Simulation summary

Au1 Cu1 Te1(010) surface in Cmcm (13.3 Å thick) was studied in DFT-PBEsol, where its DOS within ~0.2 eV of EF equals 0.271 states/eV per atom.

Within DFT-PBEsol, TaWO4 in Cmmm is found to have a DOS within ~0.2 eV of EF of 0.443 states/eV per atom.

Within DFT-PBE, the (010) surface of TaNb2N3 in Cm (7.3 Å film) is found to have a DOS within ~0.2 eV of EF of 0.544 states/eV per atom.

gamma titanium monoaluminide(101) surface (6.9 Å thick) was studied in DFT-PBEsol, where its DOS within ~0.2 eV of EF equals 1.274 states/eV per atom.

Within DFT-PBE, Au2 Bi1 In1(11-20) surface in P-6m2 (6.6 Å thick) (remark: doubtful) is found to have a DOS within ~0.2 eV of EF of 0.567 states/eV per atom.

Al1 Co2 in P-3m1 was studied in DFT-PBEsol, where its DOS within ~0.2 eV of EF equals 1.073 states/eV per atom, its electron spin polarization in an energy window around EF equals -51.20 % and its maximum local spin moment equals 1.698 μB.

Within WC, ordered TaW0.5Mo0.5 in Immm is found to have a DOS within ~0.2 eV of EF of 0.689 states/eV per atom and an avg. Fermi velocity vF of 6.045 10⁵ m/s.

A (0001) slab of metallic silver (~10 Å thick) was studied in DFT-r2SCAN, where its DOS within ~0.2 eV of EF equals 0.281 states/eV per atom.